| Crystal | System | Method | Remark | Equilibrium charge state for any Fermi level position in the Si gap [e] |
|---|---|---|---|---|
| Si DB (back bonds: 2 Si, 1 O) + H near the HfSiO$_4$/Si(001) interface | 0.7 Å into the silicon from its upper (001) interface with HfSiO$_4$ (interface 1) | HISS | one site in one model; shallow levels aren't counted; a lower structure may be missing | 0.00 |
| SiO$_2$/Si(110) interface | Si dangling bond (backed by three Si, a centre of the Pb family) with added OH near the interface, distance from interface 2 into the Si: 0.8 Å | r2SCAN | one site in one model; shallow levels aren't counted; a lower structure may be missing | 0.00 |